2H-WS2 (P63/mmc) with Se on 6.25% of the S sites (2.3×10²¹ cm⁻³), bulk layered crystal, periodic array of neutral dopants, at the undoped r2SCAN+rVV10 lattice, no spin-orbit coupling | r2SCAN on r2SCAN+rVV10 geometries (remark: not checked against measurements) | energy of the conduction valley at 0.25 of the way from K to H relative to the band edge (undoped host): 0.168 eV | change on doping in the energy of the conduction valley at 0.25 of the way from K to H relative to the band edge: 0.065 eV
2H-WSe2 (P63/mmc) with S on 1% of the Se sites (3.2×10²⁰ cm⁻³), bulk layered crystal, periodic array of neutral dopants, at the undoped r2SCAN+rVV10 lattice, no spin-orbit coupling | TASK on r2SCAN+rVV10 geometries (remark: not checked against measurements) | energy of the conduction valley at 0.25 of the way from K to H relative to the band edge (undoped host): 0.186 eV | change on doping in the energy of the conduction valley at 0.25 of the way from K to H relative to the band edge: -0.006 eV | depth of the valence valley at K below the valence band edge (undoped host): 0.222 eV | change on doping in the depth of the valence valley at K below the valence band edge: 0.007 eV